DFT results

* unsupported (111) nanosheet comprising 6 cationic layers of m-HfO$_2$ (P21/c), bare, doped with 1 La for Hf and 1 interstitial H per 49 Å² cell, dopants in the middle layers: r2SCAN+rVV10 (remark: not checked against measurements) solution energy (taking up hexagonal La2O3 and H2O and giving off monoclinic HfO2) 0.927 eV per La, magnitude of the change on doping in the vacuum-level step 0.05 eV
* substrate-free Hf$_{0.5}$Zr$_{0.5}$O$_2$ film with a thickness of 6 cation layers, cut parallel to the (010) plane of the polar Pca21 crystal, polar axis c, Hf and Zr in alternate planes, 2×1 cell, bare, doped with 1 La for Hf and 1 interstitial H per 53 Å² cell, dopants in the middle layers: LDA on r2SCAN+rVV10 geometries (remark: not checked against measurements; the doped film is only metastable; includes a lasting rearrangement of the host) solution energy (taking up hexagonal La2O3 and H2O and giving off monoclinic HfO2) -0.824 eV per La, magnitude of the change on doping in the vacuum-level step 0.39 eV